First-principles data

Task: estimate the GGA-PBE result for Zn₈S₅Se₃ [P3m1].
Answer: calculated band-gap energy 1.3 eV

Q: What does rev-vdW-DF2 give for PBr₃ [P6₃] (+1% biaxial strain parallel to (0001))?
A: The average volume per atom is 33 Å³ per atom.

Task: estimate the HSE06@PBE result for a 2D sheet of As₂Se₃.
Answer: calculated band-gap energy 2.2 eV

Q: What does GGA-PBEsol give for Pb₂FeSe₂Te [P3m1]?
A: The formation enthalpy is -0.2 eV per atom.

Task: estimate the r²SCAN result for HfZr₂TiO₈ [I-4] (remark: doubtful: it includes the strain energy of another functional's geometry).
Answer: formation enthalpy -3.7 eV per atom

Q: What does PBE+D3(BJ) give for SbB₇N₈ [Cm] (uniaxially strained by -0.75% along [010]) (remark: doubtful: the k-mesh, or the interpolation on it, may be too coarse)?
A: The electronic density of states near the Fermi level (within about 0.4 eV) is 0.043 states/eV per atom, the strain energy is 1.404 meV/atom and the stress along the uniaxial loading direction (positive for tension) is -5.079 GPa.

Task: estimate the rigid-ion Morse (force field) result for SrAl₂ZrO₆ [I-42m] (remark: without LO-TO splitting).
Answer: highest optical phonon frequency at Γ 886 1/cm

Q: What does GGA-PBE give for Sr₂TiSnO₆ [Fm-3m] (+0.5% biaxial strain parallel to (110))?
A: The strain energy is 0.522 meV/atom and the mean in-plane stress (negative in compression) is 1.520 GPa.